Computed values

alpha-quartz SiO2 (space group No. 154), fluorine–magnesium complex (F_i–Mg_Si), charge -2, spin 1/2, about C1 symmetry, nucleus: F with 1 Si at 1.77 Å and 1 Mg at 2.09 Å, part of the defect, 2.09 Å from the atom with the most spin by HSE06 (remark: in a test radical the isotropic part was over 25% off the all-electron value) -> isotropic ¹⁹F hyperfine coupling a 207 MHz, axial ¹⁹F hyperfine coupling b (A∥ = a + 2b) 222 MHz